DFT results

PBEsol on HSE06 geometries run on zinc-blende GaAs [F-43m], Te on As's site next to a vacancy of Ga, charge -1, spin 1/2, about Cs symmetry, nucleus: As with 4 Ga at 2.45 to 2.48 Å, 4.06 Å from the atom with the most spin, mean of 2 alike (remark: sensitive to the k-mesh; the isotropic part lacks core polarization; in a test radical the isotropic part was over 25% off the all-electron value) finished: A_iso(⁷⁵As) = 16.7 MHz, ⁷⁵As anisotropic hyperfine constant b (A∥ = a + 2b) = 16.6 MHz